Simulation summary

| crystal | space group | method | net magnetization [Bohr magnetons per atom] |
|---|---|---|---|
| titanium niobium arsenide Ti2NbAs3 | P63/mmc, No. 194 | r2SCAN meta-GGA | 0.0 |